compound, symmetry, case, functional, remark, result
LaZn₂, "P6/mmm, no. 191", sheared by +2.25% between the [11̄00] and [0001] axes, PBEsol, -, density of electronic states g(E) within roughly 0.2 eV on either side of the Fermi level 0.823 states/eV per atom; ⟨vF⟩ 4.032 10⁵ m/s; strain energy per atom 0.708 meV atom⁻¹; τ_shear 0.508 GPa
AsBN₂, "R3m, no. 160", -, rev-vdW-DF2, without LO-TO splitting, highest phonon wavenumber at q = 0 (without LO–TO splitting) 974 cm-1